Relaxed structures from a DFT study of Cu at the coherent interface of Rh(111) with Ru(0001)

They can include metastable forms and reference structures, such as a clean host or a free molecule. Learned potentials proposed many of the starting structures, and made any amorphous part.

A periodic cell (CuRh83Ru48), relaxed in r2SCAN with the first 24 atoms held:
132
Lattice="8.0618 4.6545 0 -8.0618 4.6545 0 1.3436 -0.7757 23.9322" pbc="T T T"
Ru -1.354 2.332 19.419
Ru 1.334 2.332 19.419
Ru 4.021 2.332 19.419
Ru -5.385 4.658 19.419
Ru -2.697 4.659 19.419
Ru -0.01 4.659 19.419
Ru 2.677 4.659 19.419
Ru 5.365 4.659 19.419
Ru 8.052 4.659 19.419
Ru -1.354 6.986 19.419
Ru 1.334 6.986 19.419
Ru 4.021 6.986 19.419
Rh -0.01 1.556 21.583
Rh 2.678 1.556 21.583
Rh -6.728 3.884 21.583
Rh -4.041 3.883 21.583
Rh -1.354 3.883 21.583
Rh 1.334 3.883 21.583
Rh 4.021 3.883 21.583
Rh 6.708 3.884 21.583
Rh -2.697 6.21 21.583
Rh -0.01 6.21 21.583
Rh 2.677 6.21 21.583
Rh 5.365 6.21 21.583
Rh 1.336 0.778 2.082
Rh -2.698 3.107 2.078
Rh -0.01 3.106 2.074
Rh 2.677 3.107 2.075
Rh 5.364 3.111 2.083
Rh -4.041 5.435 2.075
Rh -1.355 5.435 2.075
Rh 1.33 5.432 2.082
Rh 4.019 5.434 2.074
Rh 6.709 5.434 2.074
Rh -0.01 7.761 2.075
Rh 2.676 7.76 2.074
Rh -4.04 2.333 4.27
Rh -1.356 2.333 4.27
Rh 1.331 2.334 4.271
Rh 4.019 2.329 4.271
Rh -5.385 4.659 4.27
Rh -2.698 4.658 4.27
Rh -0.011 4.659 4.27
Rh 2.68 4.66 4.27
Rh 5.364 4.66 4.27
Rh 8.048 4.66 4.27
Rh -1.353 6.984 4.271
Rh 1.335 6.989 4.271
Rh -2.698 1.562 6.465
Rh -0.016 1.561 6.468
Rh 2.674 1.556 6.464
Rh -6.729 3.889 6.464
Rh -4.037 3.883 6.466
Rh -1.359 3.882 6.466
Rh 1.333 3.889 6.463
Rh 4.023 3.884 6.464
Rh 6.704 3.884 6.463
Rh -2.698 6.206 6.467
Rh -0.008 6.21 6.464
Rh 2.682 6.216 6.468
Rh -1.358 0.787 8.652
Rh 1.334 0.779 8.652
Rh -5.376 3.106 8.652
Cu -2.697 3.107 8.667
Rh -0.019 3.107 8.652
Rh 2.677 3.107 8.654
Rh 5.364 3.108 8.652
Rh -4.036 5.426 8.652
Rh -1.358 5.427 8.652
Rh 1.333 5.434 8.652
Rh 4.024 5.441 8.652
Rh -0.01 7.761 8.654
Rh -0.008 0.005 10.882
Rh -1.351 2.328 10.88
Rh 1.333 2.327 10.882
Rh 4.022 2.333 10.882
Rh -5.381 4.654 10.879
Rh -2.698 4.664 10.881
Rh -0.016 4.655 10.879
Rh 2.673 4.659 10.883
Rh 5.364 4.664 10.879
Rh -1.357 6.987 10.882
Rh 1.332 6.981 10.882
Rh 4.016 6.983 10.88
Ru -0.014 1.563 13.04
Ru 2.679 1.559 13.048
Ru -6.726 3.887 13.047
Ru 1.334 3.888 13.048
Ru 4.024 3.888 13.047
Ru 6.708 3.888 13.047
Ru -2.696 6.207 13.041
Ru -0.009 6.213 13.048
Ru 2.684 6.218 13.04
Ru -2.696 1.56 13.051
Ru -4.04 3.888 13.051
Ru -1.352 3.888 13.051
Ru -0.009 0.006 15.16
Ru -4.04 2.333 15.165
Ru -1.354 2.333 15.165
Ru 1.334 2.332 15.16
Ru 4.022 2.333 15.161
Ru -5.383 4.659 15.161
Ru -2.697 4.659 15.165
Ru -0.011 4.66 15.161
Ru 2.677 4.66 15.16
Ru 5.365 4.662 15.161
Ru -1.354 6.988 15.16
Ru 1.334 6.987 15.16
Ru -2.696 1.558 17.303
Ru -0.008 1.559 17.302
Ru 2.678 1.56 17.303
Ru -6.728 3.887 17.302
Ru -4.04 3.887 17.303
Ru -1.352 3.887 17.303
Ru 1.335 3.887 17.302
Ru 4.022 3.886 17.302
Ru 6.709 3.886 17.302
Ru -2.696 6.214 17.302
Ru -0.008 6.214 17.302
Ru 2.678 6.214 17.302
Rh -1.355 0.782 23.816
Rh 1.333 0.781 23.815
Rh 4.02 0.782 23.816
Rh -5.385 3.109 23.816
Rh -2.698 3.109 23.817
Rh -0.012 3.109 23.817
Rh 2.676 3.109 23.816
Rh 5.364 3.108 23.816
Rh 8.05 3.109 23.816
Rh -1.355 5.437 23.816
Rh 1.333 5.436 23.815
Rh 4.02 5.436 23.816

A periodic cell (CuRh83Ru48), relaxed in r2SCAN with the first 24 atoms held:
132
Lattice="8.0618 4.6545 0 -8.0618 4.6545 0 1.3436 -0.7757 23.9322" pbc="T T T"
Ru -1.354 2.332 19.419
Ru 1.334 2.332 19.419
Ru 4.021 2.332 19.419
Ru -5.385 4.658 19.419
Ru -2.697 4.659 19.419
Ru -0.01 4.659 19.419
Ru 2.677 4.659 19.419
Ru 5.365 4.659 19.419
Ru 8.052 4.659 19.419
Ru -1.354 6.986 19.419
Ru 1.334 6.986 19.419
Ru 4.021 6.986 19.419
Rh -0.01 1.556 21.583
Rh 2.678 1.556 21.583
Rh -6.728 3.884 21.583
Rh -4.041 3.883 21.583
Rh -1.354 3.883 21.583
Rh 1.334 3.883 21.583
Rh 4.021 3.883 21.583
Rh 6.708 3.884 21.583
Rh -2.697 6.21 21.583
Rh -0.01 6.21 21.583
Rh 2.677 6.21 21.583
Rh 5.365 6.21 21.583
Rh 1.333 0.779 2.075
Rh -2.697 3.106 2.076
Rh -0.011 3.106 2.076
Rh 2.677 3.107 2.077
Rh 5.364 3.107 2.077
Rh -4.041 5.433 2.077
Rh -1.354 5.434 2.076
Rh 1.333 5.434 2.077
Rh 4.021 5.434 2.076
Rh 6.708 5.434 2.076
Rh -0.011 7.761 2.077
Rh 2.677 7.761 2.078
Rh -0.01 0.005 4.269
Rh -1.354 2.332 4.271
Rh 1.333 2.332 4.27
Rh 4.02 2.333 4.27
Rh -5.382 4.658 4.276
Rh -2.698 4.661 4.27
Rh -0.011 4.661 4.269
Rh 2.674 4.658 4.276
Rh 5.363 4.66 4.269
Rh -1.354 6.99 4.277
Rh 1.333 6.987 4.27
Rh 4.02 6.986 4.27
Rh -2.697 1.559 6.463
Rh -0.012 1.558 6.463
Rh 2.675 1.559 6.466
Rh -6.731 3.886 6.465
Rh -4.039 3.884 6.467
Rh -1.354 3.884 6.463
Rh 1.33 3.884 6.467
Rh 4.022 3.885 6.466
Rh 6.707 3.888 6.466
Rh -2.699 6.21 6.465
Rh -0.01 6.21 6.466
Rh 2.678 6.214 6.465
Rh -1.354 0.782 8.659
Rh 1.33 0.782 8.659
Rh -5.384 3.11 8.657
Rh -2.694 3.106 8.659
Rh -0.013 3.105 8.66
Rh 2.677 3.11 8.657
Rh 5.368 3.106 8.657
Rh -4.043 5.432 8.657
Rh -1.354 5.429 8.659
Rh 1.336 5.432 8.657
Rh 4.025 5.437 8.659
Rh -0.013 7.76 8.657
Rh -0.012 0.013 10.885
Rh -4.034 2.331 10.884
Cu -1.354 2.333 10.85
Rh 1.325 2.33 10.884
Rh 4.02 2.333 10.886
Rh -5.384 4.66 10.888
Rh -2.693 4.655 10.884
Rh -0.016 4.655 10.885
Rh 2.676 4.659 10.887
Rh 5.365 4.667 10.885
Rh -1.355 6.988 10.887
Rh 1.333 6.988 10.885
Ru 2.68 1.56 13.049
Ru -6.726 3.887 13.048
Ru -4.034 3.884 13.043
Ru 1.329 3.885 13.043
Ru 4.022 3.887 13.049
Ru 6.71 3.894 13.043
Ru -2.696 6.216 13.048
Ru -0.008 6.216 13.048
Ru 2.678 6.215 13.048
Ru -2.681 1.569 13.054
Ru -0.023 1.568 13.055
Ru -1.352 3.871 13.056
Ru -0.009 0.006 15.163
Ru -4.04 2.333 15.163
Ru -1.353 2.334 15.161
Ru 1.334 2.333 15.163
Ru 4.021 2.333 15.163
Ru -5.382 4.659 15.159
Ru -2.696 4.661 15.163
Ru -0.01 4.661 15.163
Ru 2.676 4.659 15.16
Ru 5.365 4.661 15.162
Ru -1.353 6.99 15.159
Ru 1.334 6.988 15.162
Ru -2.696 1.559 17.303
Ru -0.009 1.559 17.304
Ru 2.68 1.559 17.304
Ru -6.726 3.886 17.304
Ru -4.04 3.886 17.297
Ru -1.352 3.886 17.304
Ru 1.334 3.887 17.297
Ru 4.021 3.886 17.304
Ru 6.709 3.887 17.297
Ru -2.696 6.215 17.304
Ru -0.009 6.215 17.304
Ru 2.678 6.214 17.304
Rh -1.354 0.782 23.814
Rh 1.333 0.782 23.815
Rh 4.02 0.782 23.817
Rh -5.386 3.109 23.816
Rh -2.698 3.109 23.817
Rh -0.011 3.109 23.814
Rh 2.676 3.109 23.817
Rh 5.363 3.109 23.817
Rh 8.051 3.109 23.816
Rh -1.355 5.437 23.817
Rh 1.333 5.436 23.816
Rh 4.02 5.436 23.817

A slab (CuRh83Ru48), relaxed in r2SCAN with the first 24 atoms held:
132
Lattice="8.0618 4.6545 0 -8.0618 4.6545 0 0 0 34.64" pbc="T T F"
Ru -0.002 0.003 12.831
Ru -4.033 2.33 12.831
Ru -1.346 2.33 12.831
Ru 1.341 2.33 12.831
Ru 4.029 2.33 12.831
Ru -5.377 4.657 12.831
Ru -2.689 4.657 12.831
Ru -0.002 4.657 12.831
Ru 2.685 4.657 12.831
Ru 5.372 4.657 12.831
Ru -1.346 6.984 12.831
Ru 1.341 6.984 12.831
Rh -2.69 1.555 14.995
Rh -0.002 1.554 14.995
Rh 2.685 1.555 14.995
Rh -6.721 3.882 14.995
Rh -4.033 3.881 14.995
Rh -1.346 3.881 14.995
Rh 1.341 3.881 14.995
Rh 4.029 3.881 14.995
Rh 6.716 3.882 14.995
Rh -2.689 6.209 14.995
Rh -0.002 6.209 14.995
Rh 2.685 6.209 14.995
Ru -2.688 1.555 6.505
Ru 0 1.555 6.506
Ru 2.687 1.555 6.505
Ru -6.718 3.882 6.505
Ru -4.031 3.882 6.505
Ru -1.344 3.882 6.505
Ru 1.343 3.882 6.505
Ru 4.03 3.882 6.505
Ru 6.718 3.882 6.505
Ru -2.688 6.21 6.506
Ru 0 6.21 6.505
Ru 2.687 6.21 6.506
Ru -0.001 0.003 8.566
Ru -4.032 2.33 8.566
Ru -1.345 2.33 8.566
Ru 1.342 2.33 8.566
Ru 4.03 2.33 8.566
Ru -5.376 4.658 8.566
Ru -2.688 4.657 8.566
Ru -0.001 4.658 8.566
Ru 2.686 4.657 8.566
Ru 5.373 4.657 8.566
Ru -1.345 6.985 8.566
Ru 1.342 6.985 8.566
Ru -2.69 1.554 10.712
Ru -0.003 1.554 10.712
Ru 2.684 1.554 10.712
Ru -6.721 3.881 10.712
Ru -4.034 3.881 10.712
Ru -1.346 3.881 10.712
Ru 1.341 3.881 10.712
Ru 4.028 3.881 10.712
Ru 6.715 3.881 10.712
Ru -2.69 6.208 10.712
Ru -0.003 6.208 10.712
Ru 2.684 6.208 10.712
Rh -1.346 0.778 17.222
Rh 1.341 0.778 17.222
Rh -5.377 3.105 17.224
Rh -2.69 3.105 17.223
Rh -0.003 3.105 17.222
Rh 2.684 3.105 17.223
Rh 5.372 3.105 17.224
Rh -4.034 5.433 17.224
Rh -1.346 5.433 17.224
Rh 1.341 5.433 17.224
Rh 4.028 5.433 17.224
Rh -0.003 7.76 17.223
Rh -0.004 0.002 19.416
Rh -4.035 2.329 19.416
Rh -1.347 2.328 19.416
Rh 1.339 2.328 19.415
Rh 4.026 2.329 19.416
Rh -5.377 4.655 19.417
Rh -2.692 4.655 19.416
Rh -0.005 4.658 19.417
Rh 2.683 4.655 19.416
Rh 5.369 4.655 19.417
Rh -1.348 6.984 19.416
Rh 1.339 6.984 19.416
Rh -0.005 1.552 21.613
Rh 2.682 1.551 21.608
Rh -6.722 3.88 21.608
Rh -4.033 3.878 21.616
Rh -1.348 3.88 21.608
Rh 1.337 3.88 21.608
Rh 4.022 3.878 21.616
Rh 6.712 3.88 21.608
Rh -2.693 6.207 21.608
Rh -0.005 6.211 21.616
Rh 2.682 6.207 21.608
Rh 5.369 6.206 21.608
Rh 1.337 0.776 23.814
Rh -2.698 3.105 23.808
Rh -0.007 3.104 23.814
Rh 2.684 3.105 23.807
Rh 5.372 3.102 23.816
Rh -4.039 5.434 23.815
Rh -1.353 5.428 23.816
Rh 1.34 5.428 23.815
Rh 4.025 5.434 23.816
Rh 6.712 5.431 23.814
Rh -0.007 7.753 23.808
Rh 2.677 7.757 23.816
Rh -0.007 0.013 25.992
Rh -4.034 2.332 25.991
Rh -1.339 2.321 25.992
Rh 1.326 2.321 25.992
Rh 4.021 2.331 25.99
Rh -0.006 4.65 25.992
Rh -5.385 4.658 25.992
Rh -2.697 4.651 25.99
Rh 2.683 4.65 25.99
Rh 5.372 4.657 25.992
Rh -1.345 6.983 25.991
Rh 1.332 6.981 25.99
Rh 2.671 1.549 28.137
Rh -4.039 3.876 28.144
Rh -1.35 3.877 28.137
Rh 1.33 3.872 28.137
Rh 4.019 3.876 28.143
Rh 6.709 3.885 28.137
Rh -2.696 6.204 28.145
Rh -0.01 6.206 28.144
Rh 2.678 6.205 28.145
Rh 5.372 6.201 28.137
Rh 1.335 8.535 28.137
Cu -0.01 1.55 28.185

A slab (CuRh83Ru48), relaxed in r2SCAN with the first 24 atoms held:
132
Lattice="8.0618 4.6545 0 -8.0618 4.6545 0 0 0 34.64" pbc="T T F"
Ru -0.002 0.003 12.831
Ru -4.033 2.33 12.831
Ru -1.346 2.33 12.831
Ru 1.341 2.33 12.831
Ru 4.029 2.33 12.831
Ru -5.377 4.657 12.831
Ru -2.689 4.657 12.831
Ru -0.002 4.657 12.831
Ru 2.685 4.657 12.831
Ru 5.372 4.657 12.831
Ru -1.346 6.984 12.831
Ru 1.341 6.984 12.831
Rh -2.69 1.555 14.995
Rh -0.002 1.554 14.995
Rh 2.685 1.555 14.995
Rh -6.721 3.882 14.995
Rh -4.033 3.881 14.995
Rh -1.346 3.881 14.995
Rh 1.341 3.881 14.995
Rh 4.029 3.881 14.995
Rh 6.716 3.882 14.995
Rh -2.689 6.209 14.995
Rh -0.002 6.209 14.995
Rh 2.685 6.209 14.995
Ru -2.687 1.555 6.505
Ru -0.001 1.555 6.505
Ru 2.687 1.555 6.505
Ru -6.718 3.882 6.505
Ru -4.031 3.882 6.505
Ru -1.344 3.882 6.505
Ru 1.343 3.882 6.505
Ru 4.03 3.882 6.505
Ru 6.718 3.882 6.505
Ru -2.688 6.21 6.505
Ru 0 6.21 6.505
Ru 2.687 6.21 6.505
Ru -0.001 0.003 8.566
Ru -4.032 2.33 8.566
Ru -1.345 2.33 8.566
Ru 1.342 2.33 8.565
Ru 4.03 2.33 8.566
Ru -5.376 4.658 8.566
Ru -2.688 4.657 8.566
Ru -0.001 4.658 8.566
Ru 2.686 4.657 8.566
Ru 5.373 4.657 8.566
Ru -1.345 6.985 8.566
Ru 1.342 6.985 8.566
Ru -2.69 1.554 10.711
Ru -0.003 1.554 10.712
Ru 2.684 1.554 10.712
Ru -6.721 3.881 10.712
Ru -4.034 3.881 10.712
Ru -1.346 3.881 10.712
Ru 1.341 3.881 10.712
Ru 4.028 3.881 10.712
Ru 6.715 3.881 10.712
Ru -2.69 6.208 10.712
Ru -0.003 6.208 10.712
Ru 2.685 6.208 10.712
Rh -1.346 0.779 17.224
Rh 1.341 0.778 17.223
Rh -5.377 3.106 17.224
Rh -2.69 3.105 17.224
Rh -0.003 3.105 17.224
Rh 2.685 3.106 17.224
Rh 5.372 3.105 17.224
Rh -4.034 5.433 17.224
Rh -1.346 5.433 17.223
Rh 1.341 5.433 17.224
Rh 4.028 5.432 17.223
Rh -0.003 7.76 17.224
Rh -0.003 0.001 19.413
Rh -1.348 2.329 19.417
Rh 1.34 2.328 19.413
Rh 4.027 2.329 19.416
Rh -5.375 4.653 19.424
Rh -2.691 4.657 19.413
Rh -0.005 4.657 19.413
Rh 2.679 4.654 19.424
Rh 5.369 4.656 19.413
Rh -1.348 6.988 19.424
Rh 1.339 6.983 19.416
Rh 4.026 6.982 19.413
Rh -2.69 1.554 21.609
Rh -0.007 1.554 21.609
Rh 2.68 1.555 21.61
Rh -4.036 3.879 21.612
Rh -1.349 3.877 21.609
Rh 1.338 3.88 21.612
Rh 4.029 3.88 21.61
Rh 6.713 3.88 21.612
Rh -2.693 6.204 21.61
Rh -0.004 6.204 21.61
Rh 2.684 6.209 21.61
Rh 1.335 8.535 21.61
Rh 1.33 0.78 23.817
Rh -2.697 3.105 23.808
Rh -0.004 3.105 23.808
Rh 2.683 3.105 23.817
Rh 5.369 3.1 23.817
Rh -4.04 5.431 23.817
Rh -1.35 5.423 23.817
Rh 1.34 5.431 23.817
Rh 4.03 5.434 23.818
Rh 6.712 5.427 23.808
Rh -0.007 7.754 23.817
Rh 2.678 7.76 23.817
Rh -0.016 0.013 25.992
Rh -4.021 2.329 25.99
Cu -1.349 2.328 25.952
Rh 1.321 2.33 25.99
Rh 4.025 2.327 25.993
Rh -2.687 4.64 25.992
Rh -0.012 4.64 25.99
Rh -5.384 4.657 25.99
Rh 2.684 4.657 25.991
Rh 5.378 4.668 25.99
Rh -1.35 6.978 25.99
Rh 1.337 6.982 25.993
Rh -2.683 1.558 28.113
Rh -0.022 1.559 28.114
Rh 2.674 1.552 28.139
Rh -4.039 3.878 28.132
Rh -1.352 3.862 28.114
Rh 1.336 3.878 28.133
Rh 4.026 3.88 28.14
Rh 6.71 3.878 28.132
Rh -2.695 6.202 28.14
Rh -0.009 6.2 28.139
Rh 2.682 6.207 28.14
Rh 1.333 8.535 28.14

A slab (CuRh84Ru48), relaxed in r2SCAN with the first 24 atoms held:
133
Lattice="8.0618 4.6545 0 -8.0618 4.6545 0 0 0 34.64" pbc="T T F"
Ru -0.002 0.003 12.831
Ru -4.033 2.33 12.831
Ru -1.346 2.33 12.831
Ru 1.341 2.33 12.831
Ru 4.029 2.33 12.831
Ru -5.377 4.657 12.831
Ru -2.689 4.657 12.831
Ru -0.002 4.657 12.831
Ru 2.685 4.657 12.831
Ru 5.372 4.657 12.831
Ru -1.346 6.984 12.831
Ru 1.341 6.984 12.831
Rh -2.69 1.555 14.995
Rh -0.002 1.554 14.995
Rh 2.685 1.555 14.995
Rh -6.721 3.882 14.995
Rh -4.033 3.881 14.995
Rh -1.346 3.881 14.995
Rh 1.341 3.881 14.995
Rh 4.029 3.881 14.995
Rh 6.716 3.882 14.995
Rh -2.689 6.209 14.995
Rh -0.002 6.209 14.995
Rh 2.685 6.209 14.995
Cu -0.004 0.006 4.562
Ru -2.689 1.556 6.5
Ru 0 1.593 6.495
Ru 2.688 1.556 6.501
Ru -6.686 3.864 6.494
Ru -4.038 3.881 6.504
Ru -1.341 3.878 6.504
Ru 1.339 3.877 6.504
Ru 4.035 3.881 6.504
Ru 6.684 3.862 6.494
Ru -2.686 6.215 6.504
Ru 0 6.208 6.5
Ru 2.684 6.215 6.504
Ru -0.002 0.003 8.555
Ru -4.03 2.329 8.56
Ru -1.349 2.336 8.57
Ru 1.346 2.336 8.57
Ru 4.027 2.329 8.56
Ru -5.369 4.658 8.57
Ru -2.689 4.658 8.565
Ru -0.001 4.66 8.56
Ru 2.686 4.657 8.565
Ru 5.366 4.658 8.57
Ru -1.348 6.979 8.57
Ru 1.345 6.979 8.57
Ru -2.689 1.553 10.713
Ru -0.003 1.553 10.704
Ru 2.684 1.554 10.713
Ru -6.721 3.881 10.704
Ru -4.034 3.88 10.711
Ru -1.345 3.882 10.711
Ru 1.34 3.881 10.711
Ru 4.028 3.88 10.711
Ru 6.715 3.881 10.704
Ru -2.691 6.209 10.711
Ru -0.003 6.209 10.713
Ru 2.685 6.209 10.711
Rh -1.346 0.778 17.225
Rh 1.341 0.778 17.225
Rh -5.377 3.105 17.225
Rh -2.689 3.105 17.225
Rh -0.003 3.105 17.225
Rh 2.684 3.105 17.225
Rh 5.372 3.105 17.225
Rh -4.034 5.432 17.225
Rh -1.346 5.433 17.225
Rh 1.341 5.433 17.225
Rh 4.029 5.432 17.225
Rh -0.003 7.76 17.225
Rh -1.348 2.329 19.418
Rh 1.339 2.329 19.418
Rh 4.027 2.328 19.418
Rh -5.379 4.656 19.418
Rh -2.692 4.655 19.418
Rh -0.004 4.655 19.418
Rh 2.683 4.655 19.418
Rh 5.37 4.656 19.418
Rh 8.057 4.655 19.418
Rh -1.348 6.982 19.418
Rh 1.339 6.982 19.418
Rh 4.026 6.983 19.418
Rh -0.005 1.552 21.613
Rh 2.682 1.552 21.613
Rh -4.036 3.879 21.613
Rh -1.349 3.879 21.613
Rh 1.338 3.879 21.613
Rh 4.026 3.879 21.613
Rh 6.713 3.879 21.613
Rh -2.693 6.206 21.613
Rh -0.005 6.206 21.613
Rh 2.682 6.206 21.613
Rh 5.369 6.206 21.613
Rh 1.338 8.533 21.613
Rh 1.337 0.775 23.818
Rh -2.694 3.102 23.818
Rh -0.007 3.102 23.818
Rh 2.68 3.102 23.818
Rh 5.368 3.102 23.818
Rh -4.038 5.429 23.818
Rh -1.35 5.429 23.818
Rh 1.337 5.429 23.818
Rh 4.024 5.429 23.818
Rh 6.711 5.429 23.818
Rh -0.007 7.756 23.818
Rh 2.68 7.757 23.818
Rh -1.35 2.327 25.997
Rh 1.337 2.327 25.997
Rh 4.025 2.327 25.997
Rh -5.381 4.654 25.997
Rh -2.694 4.654 25.997
Rh -0.006 4.654 25.997
Rh 2.681 4.654 25.997
Rh 5.368 4.654 25.997
Rh 8.056 4.654 25.996
Rh -1.35 6.981 25.997
Rh 1.337 6.981 25.997
Rh 4.025 6.981 25.997
Rh -0.009 1.549 28.149
Rh 2.678 1.549 28.149
Rh -4.04 3.876 28.149
Rh -1.353 3.876 28.149
Rh 1.334 3.876 28.149
Rh 4.022 3.876 28.149
Rh 6.709 3.876 28.149
Rh -2.697 6.204 28.149
Rh -0.009 6.203 28.149
Rh 2.678 6.204 28.149
Rh 5.365 6.204 28.149
Rh 1.334 8.531 28.149

A slab (CuRh84Ru48), relaxed in r2SCAN with the first 24 atoms held:
133
Lattice="8.0618 4.6545 0 -8.0618 4.6545 0 0 0 34.64" pbc="T T F"
Ru -0.002 0.003 12.831
Ru -4.033 2.33 12.831
Ru -1.346 2.33 12.831
Ru 1.341 2.33 12.831
Ru 4.029 2.33 12.831
Ru -5.377 4.657 12.831
Ru -2.689 4.657 12.831
Ru -0.002 4.657 12.831
Ru 2.685 4.657 12.831
Ru 5.372 4.657 12.831
Ru -1.346 6.984 12.831
Ru 1.341 6.984 12.831
Rh -2.69 1.555 14.995
Rh -0.002 1.554 14.995
Rh 2.685 1.555 14.995
Rh -6.721 3.882 14.995
Rh -4.033 3.881 14.995
Rh -1.346 3.881 14.995
Rh 1.341 3.881 14.995
Rh 4.029 3.881 14.995
Rh 6.716 3.882 14.995
Rh -2.689 6.209 14.995
Rh -0.002 6.209 14.995
Rh 2.685 6.209 14.995
Cu 1.346 0.78 4.535
Ru -2.684 1.558 6.505
Ru -0.025 1.569 6.494
Ru 2.712 1.569 6.494
Ru -4.038 3.885 6.498
Ru -1.345 3.878 6.505
Ru 1.343 3.875 6.498
Ru 4.031 3.878 6.505
Ru 6.722 3.885 6.498
Ru -2.691 6.212 6.505
Ru 0.003 6.211 6.505
Ru 2.683 6.211 6.505
Ru 1.343 8.508 6.494
Ru -0.003 0.002 8.566
Ru -4.031 2.329 8.561
Ru -1.354 2.335 8.575
Ru 1.342 2.331 8.566
Ru 4.038 2.335 8.576
Ru -5.375 4.657 8.566
Ru -2.687 4.658 8.561
Ru -0.002 4.659 8.561
Ru 2.687 4.659 8.561
Ru 5.372 4.658 8.561
Ru -1.346 6.983 8.561
Ru 1.342 6.975 8.575
Ru -0.003 1.554 10.707
Ru 2.685 1.554 10.707
Ru -6.721 3.881 10.707
Ru -4.033 3.881 10.707
Ru -1.346 3.883 10.713
Ru 1.341 3.881 10.707
Ru 4.027 3.882 10.713
Ru 6.715 3.881 10.707
Ru -2.689 6.207 10.713
Ru -0.004 6.208 10.713
Ru 2.686 6.208 10.713
Ru 5.371 6.207 10.713
Rh -1.346 0.778 17.224
Rh 1.341 0.778 17.225
Rh -5.377 3.105 17.224
Rh -2.689 3.105 17.225
Rh -0.002 3.105 17.224
Rh 2.684 3.105 17.224
Rh 5.371 3.105 17.225
Rh -4.034 5.433 17.224
Rh -1.346 5.433 17.225
Rh 1.341 5.433 17.225
Rh 4.028 5.433 17.225
Rh -0.003 7.76 17.224
Rh -1.348 2.329 19.418
Rh 1.339 2.329 19.418
Rh 4.027 2.329 19.418
Rh -5.379 4.656 19.418
Rh -2.692 4.656 19.418
Rh -0.005 4.656 19.418
Rh 2.683 4.656 19.418
Rh 5.37 4.656 19.418
Rh 8.057 4.656 19.418
Rh -1.348 6.983 19.418
Rh 1.339 6.983 19.418
Rh 4.026 6.983 19.418
Rh -0.005 1.552 21.613
Rh 2.682 1.552 21.613
Rh -4.036 3.879 21.613
Rh -1.349 3.879 21.613
Rh 1.338 3.879 21.613
Rh 4.025 3.879 21.613
Rh 6.713 3.879 21.613
Rh -2.693 6.207 21.613
Rh -0.005 6.207 21.613
Rh 2.682 6.207 21.613
Rh 5.369 6.207 21.613
Rh 1.338 8.534 21.613
Rh 1.337 0.775 23.819
Rh -2.694 3.103 23.818
Rh -0.007 3.103 23.818
Rh 2.681 3.103 23.818
Rh 5.368 3.103 23.818
Rh -4.038 5.43 23.818
Rh -1.35 5.43 23.818
Rh 1.337 5.43 23.818
Rh 4.024 5.43 23.818
Rh 6.711 5.43 23.818
Rh -0.007 7.757 23.818
Rh 2.68 7.757 23.818
Rh -1.35 2.327 25.997
Rh 1.337 2.327 25.996
Rh 4.024 2.327 25.997
Rh -5.381 4.654 25.996
Rh -2.694 4.654 25.997
Rh -0.006 4.654 25.997
Rh 2.681 4.654 25.997
Rh 5.368 4.654 25.997
Rh 8.056 4.654 25.996
Rh -1.35 6.981 25.997
Rh 1.337 6.982 25.997
Rh 4.024 6.982 25.997
Rh -0.01 1.55 28.149
Rh 2.678 1.55 28.149
Rh -4.04 3.877 28.149
Rh -1.353 3.877 28.149
Rh 1.334 3.877 28.149
Rh 4.022 3.877 28.149
Rh 6.709 3.877 28.149
Rh -2.697 6.204 28.149
Rh -0.009 6.204 28.149
Rh 2.678 6.204 28.149
Rh 5.365 6.204 28.149
Rh 1.334 8.531 28.149
